With DFT (r2SCAN), we obtain for Mn2HfTe4 (No. 12) a slowest magnon speed of 5.5 km/s.